Calculations on CrFeLuO4 (No. 160) with MS2 yield a net spin moment of 1.08 μB per atom.

Calculations on Mn2O5Si (No. 36) with r2SCAN yield a net spin moment of 1.00 μB per atom.

Calculations on SrCoSn2O6 (C2/c) with r2SCAN yield a net spin moment of 0.30 μB per atom.

With LDA, we obtain for CdCl2-type Cl2Ni (No. 166) a net spin moment of 0.00 μB per atom.

With PBEsol, we obtain for CoMnNiPd (No. 47) (biaxial ε∥ = -3%, (100) plane) a net spin moment of 1.32 μB per atom.

With LDA, we obtain for As2BiBr2V (No. 25) a net spin moment of 0.00 μB per atom.

Calculations on AlGd2MnO6 (No. 148) with PBE yield a net spin moment of 1.80 μB per atom.

With revPBE, we obtain for GeO4V (No. 65) (fixed MnGeO4 cell) a net spin moment of 0.17 μB per atom.

Calculations on ordered ReS0.25Se0.25Te1.5 (No. 156) with LDA (remark: doubtful) yield a net spin moment of 0.00 μB per atom.

Calculations on N2RuZr (No. 123) with r2SCAN yield a net spin moment of 0.11 μB per atom.

Calculations on Al2CoNi (No. 63) with LDA yield a net spin moment of 0.00 μB per atom.

With B3LYP, we obtain for wolframite NiO4W (ferromagnetically ordered) a net spin moment of 0.33 μB per atom.

Calculations on CoPdPt (No. 107) with vdW-DF-C09 yield a net spin moment of 0.86 μB per atom.

Calculations on Ru4SiGe (P-6m2) with PBEsol yield a net spin moment of 0.18 μB per atom.

Calculations on FeAl (Pm-3m) (+2% biaxial strain in the (110) plane) with PBE yield a net spin moment of 0.36 μB per atom.

With LAK, we obtain for Co2Fe2N (No. 123) a net spin moment of 1.82 μB per atom.

Calculations on C3Si3Sn2Ti2 (No. 160) with LAK yield a net spin moment of 0.08 μB per atom.

With r2SCAN, we obtain for CaO5PbV (No. 12) a net spin moment of 0.00 μB per atom.

With PBEsol, we obtain for HfO4V (No. 65) (uniaxial strain ε = +0.75% along [001]) a net spin moment of 0.17 μB per atom.

With PBEsol, we obtain for CoCu3In4 (No. 156) a net spin moment of 0.15 μB per atom.

Calculations on MnNa5O6Sb (No. 163) with r2SCAN yield a net spin moment of 0.38 μB per atom.

Calculations on MgMn (No. 221) with PBEsol (remark: not the ground state) yield a net spin moment of 1.63 μB per atom.

With r2SCAN, we obtain for β-MnO2 (P42/mnm) a net spin moment of 0.00 μB per atom.

With PBEsol, we obtain for BCMn (No. 187) a net spin moment of 1.18 μB per atom.